Compound  Symmetry  Case  Theory  Remark  Result
diffusion of the pair of substitutional S and a vacancy on Al sites along the coincidence interface of Al3Sc(111) with two sheets of graphene  -  lattice-matched at 3:16 surface cells with a 30° twist, mismatch strain of 1.8% and 1.8% taken up by graphene  RPBE+D4  the same calculation in r2SCAN missed its lab check; an idealized interface  activation energy for migration along [10-1] 1.56 eV; activation energy for migration along [-12-1] 1.56 eV; migration barrier along the easiest direction, referenced to bulk 0.17 eV; migration barrier in the easiest direction minus the bulk's, plus the segregation energy -1.96 eV
Cu(dmap)2 + CH3 → Cu(CH3N(CH3)CHCH(CH3)O)(dmap) + CH4 (gas-phase abstraction)  -  dmap: 1-dimethylamino-2-propoxide  transition-state theory with Eckart tunneling on PBE0-D3(BJ)//ωB97X-D3(BJ)  not checked against measurements  log₁₀[k_∞(100 °C)/(cm³ molec⁻¹ s⁻¹)] -33.5; log₁₀[k_∞(200 °C)/(cm³ molec⁻¹ s⁻¹)] -29.3; log₁₀[k_∞(300 °C)/(cm³ molec⁻¹ s⁻¹)] -26.5; log₁₀[k_∞(400 °C)/(cm³ molec⁻¹ s⁻¹)] -24.6
amorphous In-Ga-Zn oxide (In:Ga:Zn = 1:3:2)  -  O atom (bonded to 1 Ga and 2 Zn; to 1 Ga and 3 Zn without the defect; 3.69 Å from the defect) at interstitial H (charge +1; as a hydroxyl; nearest metals Ga at 2.4 Å, In at 2.6 Å, Ga at 2.7 Å, Zn at 2.9 Å and Ga at 3.2 Å)  r2SCAN  such values missed their lab check; a learned potential made the glass  ¹⁷O quadrupole coupling C_Q (eQV_zz/h) 4.09 MHz; EFG asymmetry parameter η 0.27
free-standing defect-free H-phase MoS2 monolayer with one In adatom, at 2% biaxial tensile strain  -  adsorption geometry, 81-atom sheet under periodic boundary conditions  r²SCAN+rVV10  the spin state depends on the k-mesh  highest occupied level relative to vacuum on the atom side -4.36 eV; E_LUMO vs. vacuum level on the side with the atom -4.28 eV
supported Pd_2 cluster on θ-TaN(0001) terminated by a complete NH layer at the next N positions  -  lowest-energy geometry found, no chemical reaction with the support  RPBE  the same calculation in r2SCAN+rVV10 missed its lab check; rests on an intact structure that is metastable against reacting with the surface; the flat form may be barely stable, or a saddle; an idealized termination; the flat form isn't level  E_b = [n E_adatom/slab − E_cluster/slab − (n − 1) E_slab]/n 0.44 eV; ΔE for detaching one adatom to infinite separation on the surface 0.88 eV; E_bind per atom, free-atom reference (positive = stable) 0.78 eV
3C-carborundum  -  C_i defect, net spin moment: 1 μB for charge +1, 2 μB for charge 0  HISS  a lower electronic state was found; the spin is unsure; such barriers missed their lab check, and real ones can be far lower  classical activation energy for electron capture at charge +1, from the CC diagram 0.02 eV; Marcus-theory energy barrier to electron capture, initial charge +1 0.02 eV; nonradiative hole capture barrier in the Marcus approximation, charge state 0 before capture 0.70 eV
OH-terminated α-Al2O3(0001) with terminal and bridging OH densities of 5.1 and 5.1 nm⁻², respectively  -  surface Al atom (bonded to 4 O, and to N of the adsorbate; 1.6 Å below the adsorbate-free surface's top heavy atom) beside intact adsorbed aniline, θ = 0.73 nm⁻²  PBEsol ΔSCF on r²SCAN+rVV10 geometries  its calibration, in a metal, may not carry over; at best metastable, as a reacted form is lower; a bond of the surface opens  BE(Al 2p3/2) relative to E_vac of the surface prior to adsorption (single-line experimental calibration) 80.02 eV
adatom of Ni on free-standing puckered monolayer SnS  -  -  rev-vdW-DF2  the same atoms are lower as another defect; such values missed their lab check  (+1/0) level relative to the valence band maximum 0.27 eV; (+1/0) level's depth below the conduction band minimum 1.24 eV; charge-state transition energy E(+1/0) on the absolute vacuum scale -4.52 eV
amorphous ternary oxide containing gallium and zinc in a mole ratio of 5 to 1  -  Ga atom (bonded to 4 O; to 5 O without the defect; 2.12 Å from the defect) at an O vacancy with one H 3.9 Å away (charge +1; as H on metal; the missing O was bonded to 3 Ga; the metals nearest to the vacant site are Ga at 1.8 Å, Ga at 2.1 Å, Ga at 2.4 Å, Ga at 2.9 Å and Ga at 3.2 Å)  r2SCAN  such values missed their lab check; a learned potential made the glass  ⁷¹Ga quadrupolar coupling constant C_Q 29.1 MHz; EFG asymmetry parameter η 0.29
Rh(111)/Pca2_1-Hf0.5Zr0.5O2(111)/Rh(111) junction in short circuit  -  6 cation planes thick, ordered alloy, fcc Rh strained to fit the film, abrupt single-domain model, polarization counted from cubic fluorite, with 1 O added for each outermost cation at its top interface, polarized away from the top interface  RPBE on r²SCAN+rVV10 geometries  the same calculation in HSE06 missed its lab check  φ_Bn at the interface where P points from the electrode into the film 2.50 eV; n-type SBH (polarization into the interface) 1.95 eV; depth of the valence-band maximum below the electrode Fermi level (P away from the interface) 1.56 eV; p-type Schottky barrier with polarisation pointing towards the interface 2.12 eV
W impurity at the coincidence-matched Rh(111)/Ta(110) (bcc) heterointerface  -  one solute per 0.75 nm² of interface, lattice-matched at 6:5 surface cells with a 19.5° twist, mismatch strain of -0.4% and -2.4% taken up by Ta  PBEsol  the same calculation in r2SCAN missed its lab check; an idealized interface, with no sites tried inside the Ta; the conductor would break within itself first  Rice-Wang embrittlement energy per solute atom, signed negative for embrittlers and positive for cohesion enhancers, solute ending up on the Ta fracture surface 3.11 eV
OsO4 + HI → OsO3(OH)I (addition, gas phase)  -  -  transition-state theory with Eckart tunneling on PBE0-D3(BJ)//ωB97X-D3(BJ)  not checked against measurements; may be far slower at low pressure  log₁₀[k_∞(100 °C)/(cm³ molec⁻¹ s⁻¹)] -22.3; log₁₀[k_∞(200 °C)/(cm³ molec⁻¹ s⁻¹)] -20.2; log₁₀[k_∞(300 °C)/(cm³ molec⁻¹ s⁻¹)] -18.9; log₁₀[k_∞(400 °C)/(cm³ molec⁻¹ s⁻¹)] -17.9
reaction MoCp2Cl2* → Mo(cyclo[CCHCHCHCH])CpCl2* + H* on Mo(110) precovered with 6.8 Cl per nm²  -  1.75 nm² of surface per periodic cell  harmonic transition-state theory on RPBE//rev-vdW-DF2  an adsorbed state may be short-lived; may be too fast, as any rise to the separated fragments isn't counted; the reactant is unbound in this method, so this means little  log10(k_f/s⁻¹) at 200 °C 1.9; log10(k_f/s⁻¹) at 300 °C 3.7; log10(k_f/s⁻¹) at 400 °C 4.9
RhAl (rhodium aluminide)  Pm-3m, #221  V_Rh–Br complex, 8 Al and 6 Rh around the Br atom, energy to form the vacancy counted, Br2 gas as the Br source, removed Rh placed in a pure Rh reservoir  r2SCAN  not checked against measurements  E_sol (no ZPE) 6.20 eV; dissolution energy including zero-point vibrational energy 6.21 eV
low-cristobalite SiO2(101) (single-silanol coverage: 4.9 nm⁻²)  -  band of the antisymmetric C-H stretch of CH3 bonded to Si (6 modes per cell) at the reacting site before the step O-SiMe3* + AlCl3 → O-AlCl2* + SiMe3Cl (earlier: SiMe3(NMe2) binds at O-H and loses NMe2 as HNMe2), cell covering 1.6 square nanometres  PBEsol  -  ⟨d⟩ of the stretching bonds 1.104 Å
IrO2 (iridium(IV) oxide)  P4_2/mnm, #136  interstitial He diffusion, ∥ [001], fastest axis  r²SCAN+rVV10 + harmonic transition-state theory on rescaled r²SCAN geometries and vibrations  not checked against measurements; rough, as the barrier is comparable to kT  base-10 logarithm of the diffusivity D (m²/s) at 100 °C -8.0; base-10 logarithm of the diffusivity D (m²/s) at 400 °C -7.5; base-10 logarithm of the diffusivity D (m²/s) at 800 °C -7.2; activation energy for diffusion from the Arrhenius slope at 400 °C 0.08 eV; base-10 logarithm of the Arrhenius prefactor for diffusion in m²/s at 400 °C -6.9
amorphous ternary oxide containing gallium and zinc in a mole ratio of 1 to 1  -  Zn atom (bonded to 5 O; to 4 O without the defect; 3.98 Å from the defect) at interstitial H (charge -1; as H on metal; nearest metals Zn at 1.7 Å, Zn at 1.8 Å, Ga at 3.0 Å, Ga at 3.1 Å and Ga at 3.1 Å)  r2SCAN  not checked against measurements; a learned potential made the glass; usually not the lowest form at this charge; without the cell's charged background, about 0.2 eV higher per unit of positive charge; with the core hole its sign may differ  initial-state Zn 1s binding energy relative to the average for zinc in the defect-free film -0.12 eV; defect-induced initial-state shift in the Zn 1s binding energy of the same atom -0.05 eV
h-boron nitride  P6_3/mmc, #194  Be_B-B_N pair, at the measured lattice, charge +3, atom: N with 4 B at 1.54 to 1.58 Å, 1.5 Å from the defect  PBEsol ΔSCF on r²SCAN geometries  such values missed their lab check  N 1s XPS chemical shift relative to the defect-free host 4.30 eV
corundum-type gallium sesquioxide  -  B_Ga defect, net charge +4, off-centre B in the optimised geometry  r2SCAN  rough, as an atom is too loosely held to be harmonic  B–O bond-stretching force constant (closest O atom among the neighbours of B and of its original site) 20.6 eV/Å²; B–O stretching force constant for the 2nd nearest O atom among the neighbors of B and of its initial site 13.5 eV/Å²; k_stretch(B–O) for the 3rd closest O to B among those adjacent to it or to its initial site 12.2 eV/Å²; longitudinal spring constant between boron and its 4th nearest oxygen atom among the neighbors of its relaxed and initial positions 0.2 eV/Å²; B–Ga bond-stretching force constant (closest Ga atom among the neighbours of B and of its original site) 6.7 eV/Å²; longitudinal spring constant between boron and its 5th nearest oxygen atom among the neighbors of its relaxed and initial positions 1.7 eV/Å²
rocksalt magnesium monoxide  -  Sn_Mg defect, charge +1, spin 1/2, about Oh symmetry, nucleus: Sn with 6 O at 2.18 Å, part of the defect and with the most spin  HSE06  this charge is never the stable one; the isotropic part lacks core polarization  tin-119 hyperfine tensor eigenvalue with the smallest absolute value -24734 MHz; intermediate-magnitude principal value of the ¹¹⁹Sn hyperfine tensor -24734 MHz; largest-magnitude principal value of the ¹¹⁹Sn hyperfine tensor -24734 MHz
HfSiO4 (hafnium(IV) silicate)  I4_1/amd, #141  V_O-Al_Si pair, charge 0, spin 1/2, about Cs symmetry, nucleus: Si with 4 O at 1.63 to 1.65 Å, 5.46 Å from the atom with the most spin  r²SCAN on HSE06 geometries  -  Voronoi spin population of the atom 0.004 electrons
amorphous ternary oxide containing indium and zinc in a mole ratio of 1 to 1  -  O atom (bonded to 4 In; 3.93 Å from the defect) at interstitial H (charge +1; as a hydroxyl; nearest metals Zn at 2.2 Å, In at 2.6 Å, In at 2.7 Å, In at 2.7 Å and In at 2.9 Å)  r2SCAN  not checked against measurements; a learned potential made the glass; without the cell's charged background, about 0.2 eV higher per unit of positive charge; with the core hole its sign may differ  initial-state O 1s binding energy relative to the average for oxygen in the defect-free film 0.00 eV; defect-induced initial-state shift in the O 1s binding energy of the same atom -0.09 eV
diamond (carbon)  -  Si_C-S_C pair, charge -1, spin 1/2, about Cs symmetry, nucleus: C with 4 C at 1.53 to 1.55 Å, 2.36 Å from the atom with the most spin, mean of 2 alike  DD-PBE0 on HSE06 geometries  -  carbon-13 contact hyperfine coupling 25.6 MHz; ¹³C anisotropic hyperfine parameter b (A∥ = a + 2b) 1.16 MHz; Voronoi spin population of the atom 0.018 electrons
N/H anion-codoped Pca21 ZrO2, N on 3.12% and H on 3.12% of the anion sublattice  -  σ = 0, Zr32O60N2H2 cell, uniform +P → tetragonal → −P switching  r²SCAN+rVV10  not checked against measurements  ferroelectric switching energy barrier 35.0 meV per formula unit; energy difference between the reversed and initial states at fixed dopant positions 0.0 meV per formula unit; spontaneous polarization P_s (half the switched charge along c) 50.5 μC/cm²